Computed values

We ran r2SCAN on Pt3ScY2 (Immm) and found that its V/N is 20.5 Å3/atom.
We ran r2SCAN+rVV10 on Cs2PtO2 (I4/mmm) and found that its heat of formation is -1.20 eV/atom.
We ran r2SCAN+rVV10 on BaAl2S4 (Ama2) and found that its calculated Eg is 3.96 eV. Measurements on BaAl2S4 (cubic, Pa-3) find a band gap of 4.1 eV.
We ran r2SCAN+rVV10 on CdLi2O2 (P-3m1) and found that its calculated lowest direct bandgap is 2.94 eV.